DFT results

## TiSi2C3 (P3m1), (11-20) surface, 9.4 Å film
HSE results
remark: doubtful: it includes the strain energy of another functional's geometry
surface energy γ: 2.35 J/m^2

## Hf-Ta-Rh compound Hf3TaRh2 (P4/mmm), (110) surface plane, d_slab = 4.6 Å
r²SCAN results
mean NN distance: 2.655 Å
slab thickness between the outermost nuclei: 2.423 Å
minimum nearest-neighbour distance: 2.633 Å

## ZrCuSn (P-6m2), (11-20) surface, 8.8 Å film
GGA-PBEsol results
DOS near EF (about ±0.2 eV): 0.577 states/eV per atom

## scandium telluride (Sc8Te) (P-62m), neutral Sc vacancy (V_{Sc}) (13-fold site), 27-atom cell, Te-rich growth conditions
HSE results
remark: doubtful: it includes the strain energy of another functional's geometry
E_f: 2.15 eV

## ordered In0.25Ga0.75Te (P6_3mc), Ga-site Zn (Zn_{Ga}) (site 1 of 3), on 1 of 18 sublattice sites
PET-OMAD-S+D3(BJ) (machine-learned potential) results
substitution energy E_sub: 0.22 eV

## Fr2CuF5 (P4/mmm), neutral Fr vacancy, 32-atom cell
r²SCAN results
DOS near EF (about ±0.4 eV): 0.254 states/eV per atom
spin polarization around the Fermi energy: 66.59 %
net spin magnetisation per cell: 4.715 μB
highest spin moment of any atom: 0.774 μB

## Mg3BN3 (P4/mmm)
HSE results
electron band mass: 0.32 m_e

## ZrNi2Sb (P63/mmc), Pd substituting for Ni, 1 in 16
HSE results
DOS near EF (about ±0.4 eV): 0.443 states/eV per atom

## calcium hafnium thorium bromide (Ca2HfThBr12) (Pmm2)
HSE results
theoretical Eg: 2.27 eV

## YPd2Al (P63/mmc), Si substituting for Al, 1 in 8
GGA-PBEsol results
substitution energy E_sub: 0.06 eV

## La-Pd-Au-Ag compound LaPdAuAg (R3m), (11-20) surface plane, d_slab = 11.5 Å
DFT-LDA results
workfunction: 4.14 eV

## Zr3AuC (Cmcm), (110) surface, 9.7 Å film
r²SCAN results
workfunction: 3.13 eV